GGA-PBEsol gives orthorhombic Ta$_{2}$O$_{5}$ (Cmmm) (uniaxial [010] strain of +1.5%) a lattice constant a of 3.813 Å, a lattice constant b of 13.21 Å, a lattice constant c of 3.865 Å, a density of 7.536 g/cm³, a mean distance to the nearest neighbour of 1.940 Å and a shortest distance from Ta to its first shell of neighbours of 1.915 Å. Experiment gives unstrained Ta2O5 (phase not stated) a density of 8.2 g/cm³ (given as specific gravity).
HSEsol gives trigonal Ge$_{2}$BiAsTe$_{5}$ (P3m1) a calculated smallest direct gap of 0.635 eV.